DFT results

Within PBE0@PBE, zinc-blende gallium nitride is found to have a theoretical largest gap near EF of 3.671 eV and a theoretical E_LUMO − E_HOMO of 3.671 eV. When GaN (F-43m) is measured, the band gap is 3.28 eV (zincblende, 0 K).
Within GGA-PBEsol, the (11-20) surface of IrCu (R-3m) (4.0 Å film) is found to have a near-Fermi-level density of states (DOS, window half-width ≈ 0.2 eV) of 1.146 states/eV per atom.
hexagonal LaRh3B2 (P6/mmm, hexagonal) was studied in r²SCAN, where its near-Fermi-level density of states (DOS, window half-width ≈ 0.4 eV) equals 0.420 states/eV per atom.
Within GGA-PBE, monoclinic ordered Hf0.6Zr0.4N (C2/m, monoclinic) is found to have a near-Fermi-level density of states (DOS, window half-width ≈ 0.4 eV) of 0.324 states/eV per atom.
The (001) surface of orthorhombic WMo2 (Fmmm, orthorhombic) (thickness t = 13.3 Å) was studied in GGA-PBE, where its vacuum work function equals 4.54 eV.
The (110) surface of cubic SrCaOsH6 (F-43m, cubic) (thickness t = 5.2 Å) was studied in r²SCAN, where its slab thickness between the outermost nuclei equals 4.660 Å and its minimum nearest-neighbour distance equals 1.706 Å.
orthorhombic ordered InAs0.25Sb0.75 (Amm2, orthorhombic) was studied in GGA-PBE, where its lattice constant a equals 4.621 Å, its b-axis length equals 9.251 Å, its lattice parameter c equals 13.02 Å, its D_calc equals 5.368 g/cc, its nearest-neighbor distance averaged over all atoms equals 2.781 Å and its Sb–neighbour distance averaged over the 4 closest atoms equals 2.857 Å.
monoclinic Ta2WS6 (Cm, monoclinic) was studied in PBE+D3(BJ), where its near-Fermi-level density of states (DOS, window half-width ≈ 0.2 eV) equals 0.533 states/eV per atom.